DFT results

Within r²SCAN, migration of the gold interstitial in polar orthorhombic HfO$_2$ (q = -1) (remark: In r2SCAN a form with the displaced host atom further from the guest, or the host further rearranged, lies up to 0.1 eV below the lowest compact form; this method missed its lab check) is found to have a ΔE$_m$ ([0 0 1] direction) of 1.36 eV. Within HSE06, migration of the hydrogen interstitial in hexagonal La$_2$O$_3$ in P$\bar{3}$m1, trigonal (q = +1) is found to have a (0 0 1) in-plane migration barrier of 0.51 eV. Diffusion of the $\mathrm{N_{Si}}$-$\mathrm{V_{Si}}$ complex in 4H-SiC (q = -2, unpaired electrons: 1) was studied in r²SCAN (remark: this method missed its lab check), where its activation energy for migration in the (0 0 1) plane equals 5.86 eV. Diffusion of the $\mathrm{Mg_{Ga}}$-$\mathrm{V_{Ga}}$ complex in β-Ga$_2$O$_3$ (q = -4) was studied in RPA+ on r2SCAN's orbitals (remark: The guest and the vacancy have formal charges of one sign, so they may repel, and be kept together only by the definition; this method missed its lab check), where its ΔE$_m$ ([0 1 0] direction) equals 1.94 eV. N migration by the interstitial mechanism in Y2O3 (bixbyite, charge -3) was studied in r²SCAN (remark: In r2SCAN a form with the displaced host atom further from the guest, or the host further rearranged, lies up to 0.3 eV below the lowest compact form; this method missed its lab check), where its E$_{mig}$ for diffusion in three dimensions equals 2.09 eV. Migration of the manganese interstitial in bulk 2H-WSe$_2$ (q = +2, unpaired electrons: 5) was studied in HSE06 (remark: this method missed its lab check), where its activation energy for migration in the (0 0 1) plane equals 0.78 eV. C migration by the interstitial mechanism in AlN (wurtzite, charge -2) was studied in r²SCAN (remark: In r2SCAN a form with the displaced host atom further from the guest, or the host further rearranged, lies up to 0.1 eV below the lowest compact form; this method missed its lab check), where its E$_{mig}$ for diffusion in three dimensions equals 1.75 eV. Migration of the ruthenium interstitial in diamond-cubic Ge in Fd$\bar{3}$m, cubic (q = 0, unpaired electrons: 2) was studied in r²SCAN, where its barrier to long-range migration in three dimensions equals 0.47 eV.